formula  symmetry  system  functional  remark  result
L12 LaTl3  Pm-3m  r2SCAN structure  DFT-HSE06  -  resistivity–mean free path product, constant-λ approximation 13.4 ×10⁻¹⁶ Ω m²
MgIn3  Pm-3m  r2SCAN structure  r²SCAN + spin-orbit coupling  -  resistivity–mean free path product, constant-λ approximation 9.81 ×10⁻¹⁶ Ω m²
LuRhGe  #62  r2SCAN cell and atomic positions, with c > a > b  r²SCAN + spin-orbit coupling  -  a-axis ρ₀λ figure of merit in the constant-mean-free-path approximation 32.5 ×10⁻¹⁶ Ω m²; ρ₀λ product along b (constant mean free path approximation) 17.8 ×10⁻¹⁶ Ω m²; ρ₀λ product along c (constant mean free path approximation) 27.7 ×10⁻¹⁶ Ω m²; resistivity-mean free path product ρλ in the constant-λ approximation (from the orientationally averaged conductivity) 24.4 ×10⁻¹⁶ Ω m²
NaCl-type zirconium monoarsenide  -  at the r2SCAN equilibrium geometry  DFT-r2SCAN  the lattice has imaginary phonons at 295 K in one or more functionals  resistivity–mean free path product, constant-λ approximation 10.3 ×10⁻¹⁶ Ω m²
Lu₂Ni₁₂P₇  #174  at the r2SCAN equilibrium geometry  r²SCAN + spin-orbit coupling  -  a-axis ρ₀λ figure of merit in the constant-mean-free-path approximation 60.4 ×10⁻¹⁶ Ω m²; ρ₀λ product along c (constant mean free path approximation) 13.8 ×10⁻¹⁶ Ω m²; resistivity-mean free path product ρλ in the constant-λ approximation (from the orientationally averaged conductivity) 28.5 ×10⁻¹⁶ Ω m²
half-Heusler LiInSn  #216  at the r2SCAN equilibrium geometry  DFT-HSE06  its Fermi surface is small, so slight doping could change this greatly  resistivity–mean free path product, constant-λ approximation 507 ×10⁻¹⁶ Ω m²
BaPd  #63  crystal structure from r2SCAN, cell edges a, c, b in order of increasing length  DFT-HSE06  this method found a gap on its coarse mesh, which may be false  a-axis ρ₀λ figure of merit in the constant-mean-free-path approximation 157 ×10⁻¹⁶ Ω m²; ρ₀λ product along b (constant mean free path approximation) 132 ×10⁻¹⁶ Ω m²; ρ₀λ product along c (constant mean free path approximation) 63.6 ×10⁻¹⁶ Ω m²; resistivity-mean free path product ρλ in the constant-λ approximation (from the orientationally averaged conductivity) 101 ×10⁻¹⁶ Ω m²
Heusler Au₂ZrIn  #225  at the r2SCAN equilibrium geometry  DFT-PBEsol  -  resistivity–mean free path product, constant-λ approximation 14.4 ×10⁻¹⁶ Ω m²
LuIrSi  #62  r2SCAN cell and atomic positions, with c > a > b  LAK  -  a-axis ρ₀λ figure of merit in the constant-mean-free-path approximation 49.3 ×10⁻¹⁶ Ω m²; ρ₀λ product along b (constant mean free path approximation) 26.4 ×10⁻¹⁶ Ω m²; ρ₀λ product along c (constant mean free path approximation) 31.4 ×10⁻¹⁶ Ω m²; resistivity-mean free path product ρλ in the constant-λ approximation (from the orientationally averaged conductivity) 33.3 ×10⁻¹⁶ Ω m²
CaCuIn₂  #63  crystal structure from r2SCAN, cell edges a, c, b in order of increasing length  DFT-HSE06  -  a-axis ρ₀λ figure of merit in the constant-mean-free-path approximation 16.2 ×10⁻¹⁶ Ω m²; ρ₀λ product along b (constant mean free path approximation) 20.6 ×10⁻¹⁶ Ω m²; ρ₀λ product along c (constant mean free path approximation) 23.4 ×10⁻¹⁶ Ω m²; resistivity-mean free path product ρλ in the constant-λ approximation (from the orientationally averaged conductivity) 19.6 ×10⁻¹⁶ Ω m²
PdAl₂  #225  at the r2SCAN equilibrium geometry  DFT-PBEsol  -  resistivity–mean free path product, constant-λ approximation 7.85 ×10⁻¹⁶ Ω m²
CuAl2-type Zr₂Ni  -  at the r2SCAN equilibrium geometry  DFT-PBEsol  -  a-axis ρ₀λ figure of merit in the constant-mean-free-path approximation 12.8 ×10⁻¹⁶ Ω m²; ρ₀λ product along c (constant mean free path approximation) 15.2 ×10⁻¹⁶ Ω m²; resistivity-mean free path product ρλ in the constant-λ approximation (from the orientationally averaged conductivity) 13.5 ×10⁻¹⁶ Ω m²
magnesium plumbide  #62  r2SCAN cell and atomic positions, with c > a > b  DFT-r2SCAN  -  a-axis ρ₀λ figure of merit in the constant-mean-free-path approximation 28.3 ×10⁻¹⁶ Ω m²; ρ₀λ product along b (constant mean free path approximation) 25.0 ×10⁻¹⁶ Ω m²; ρ₀λ product along c (constant mean free path approximation) 36.5 ×10⁻¹⁶ Ω m²; resistivity-mean free path product ρλ in the constant-λ approximation (from the orientationally averaged conductivity) 29.2 ×10⁻¹⁶ Ω m²
YRhGe  #62  r2SCAN cell and atomic positions, with c > a > b  r²SCAN + spin-orbit coupling  -  a-axis ρ₀λ figure of merit in the constant-mean-free-path approximation 29.8 ×10⁻¹⁶ Ω m²; ρ₀λ product along b (constant mean free path approximation) 16.9 ×10⁻¹⁶ Ω m²; ρ₀λ product along c (constant mean free path approximation) 27.0 ×10⁻¹⁶ Ω m²; resistivity-mean free path product ρλ in the constant-λ approximation (from the orientationally averaged conductivity) 23.1 ×10⁻¹⁶ Ω m²
Pd₅TlSe  #123  at the r2SCAN equilibrium geometry  DFT-PBEsol  -  a-axis ρ₀λ figure of merit in the constant-mean-free-path approximation 18.9 ×10⁻¹⁶ Ω m²; ρ₀λ product along c (constant mean free path approximation) 18.8 ×10⁻¹⁶ Ω m²; resistivity-mean free path product ρλ in the constant-λ approximation (from the orientationally averaged conductivity) 18.9 ×10⁻¹⁶ Ω m²
antifluorite dirhodium phosphide  -  at the r2SCAN equilibrium geometry  DFT-r2SCAN  -  resistivity–mean free path product, constant-λ approximation 9.60 ×10⁻¹⁶ Ω m²